Simulation summary

We ran ωB97X-D3(BJ) on gaseous CoO(OH) (name: hydroxooxocobalt) and found that its harmonic normal-mode frequency no. 1 of 6 counted from the lowest is 89 cm-1, its harmonic normal-mode frequency no. 2 of 6 counted from the lowest is 136 cm-1, its harmonic normal-mode frequency no. 3 of 6 counted from the lowest is 504 cm-1, its harmonic normal-mode frequency no. 4 of 6 counted from the lowest is 689 cm-1, its harmonic normal-mode frequency no. 5 of 6 counted from the lowest is 872 cm-1 and its harmonic normal-mode frequency no. 6 of 6 counted from the lowest is 3957 cm-1.

We ran transition-state theory on rev-vdW-DF2 on r2SCAN+rVV10 geometries on one Ar atom in a-Ta2O5 (remark: not checked against measurements; a learned potential made the glass; uncertain by an order of magnitude or more; a real film may be far more permeable; in some cells one of the path's saddles is unconfirmed, so the barrier may be too low) and found that its dilute-gas permeability at 25 °C (log10 of the value in mol/(m s Pa), median of 5 cells) is -72.0, its dilute-gas permeability at 200 °C (log10 of the value in mol/(m s Pa), median of 5 cells) is -50.7 and its dilute-gas permeability at 400 °C (log10 of the value in mol/(m s Pa), median of 5 cells) is -39.9.

We ran LC-ωPBE-D3(BJ)/SMD//B3LYP-D4 on Ge-O bond breaking by HF2⁻(aq) in GeO2 modeled as a Ge(OH)3-OGeH3 cluster (1 M etchant, 3 more waters treated explicitly, associative channel) (remark: this method missed its lab check) and found that its Gibbs energy ΔG of the post-reactive complex relative to the reactants at infinite separation (25 °C) is 2.9 kJ mol⁻¹.

We ran r2SCAN+rVV10 on H2Se adsorbed on Ru(0001), with a quarter layer of O in hcp hollows (2×2) (coverage 0.99 per nm², intact) (remark: at best metastable, as a reacted form is lower in r2SCAN+rVV10) and found that its shortest Se(adsorbate)-Ru(surface) bond length is 2.52 Å and its largest-magnitude change in Se-H bond length on adsorption (signed) is 0.018 Å.